{"formula": "surface-hydroxylated bixbyite-structured In2O3(111) bearing 3.4 bridge-bonded OH per nm²", "case": "F atom (in F5W; bonded to W; F-W 1.84 Å; one of 2 alike) of the adsorbed product of the step O-H* + WF6 → O-WF5* + HF, 0.56 nm⁻² coverage", "xc": "r²SCAN ΔSCF on r²SCAN+rVV10 geometries", "remark": "not checked against measurements; the product may have lower forms; less sure, as electrons probably drifted into a level that the hole pulls down", "F 1s XPS chemical shift referenced to the F atom bonded to W in the free WF6 molecule [eV]": -2.75, "final-state contribution to the F 1s core-level shift relative to F bonded to W in gas-phase WF6 [eV]": -1.32}
{"formula": "(111)-oriented TiN with one NH on every N site of the next growth layer", "case": "F atom (in F3Ti; bonded to Ti; one of 3 alike) of the adsorbed product of the step N-H* + TiF4 → N-TiF3* + HF, 1.08 nm⁻² coverage", "xc": "r²SCAN ΔSCF on r²SCAN+rVV10 geometries", "remark": "not checked against measurements; an idealized termination; the product may have lower forms", "F 1s binding energy shift relative to F bonded to Ti in gas-phase TiF4 (work function of the adsorbate-free surface added) [eV]": -5.02, "F 1s BE shift, initial-state part (adsorbate-free surface WF added, reference: F bonded to Ti in gas-phase TiF4) [eV]": -2.62, "electronic relaxation part of the work-function-corrected fluorine 1s XPS shift vs. F attached to Ti in TiF4 vapour (Φ of the adsorbate-free surface added) [eV]": -2.40}
{"formula": "fluorinated monoclinic HfO2(001), with 7.6 bridging F per nm²", "case": "F atom (bonded to C, and to Hf of the surface) of intact adsorbed hexafluoroacetylacetone (enol), coverage 0.95 per nm²", "xc": "HSE06 ΔSCF on r²SCAN+rVV10 geometries", "remark": "not checked against measurements; one of several forms of this termination; the surface is metastable, as it has a lower form; at best metastable, as a reacted form is lower", "core-level F 1s binding-energy shift relative to F bonded to C in gaseous Hhfac, a mean over 3 such atoms [eV]": -0.49}
{"formula": "hydroxyl-terminated wurtzite ZnO(0001) with bridging OH at a surface density of 5.6 nm⁻²", "case": "F atom (bonded to B, and to Zn of the surface; one of 2 alike) of intact adsorbed BF3, 0.92 nm⁻² coverage", "xc": "HSE06 ΔSCF on r²SCAN+rVV10 geometries", "remark": "not checked against measurements; the slab has an unscreened polarization field; a bond of the surface opens", "F 1s XPS chemical shift referenced to the F atom bonded to B in the free BF3 molecule [eV]": -5.53}
{"formula": "C-type Y2O3", "case": "aluminum-fluorine pair (Al_Y–F_O), charge -1, on the Y site with 6 O at 2.25 to 2.33 Å, atom: F with 3 Y at 2.26 to 2.38 Å and 2 O at 2.82 to 2.83 Å, part of the defect", "xc": "PBEsol ΔSCF on r²SCAN geometries", "remark": "such values missed their lab check, which had only other elements", "F 1s binding energy minus that of fluorine substituting for oxygen in charge state +1 [eV]": -1.11}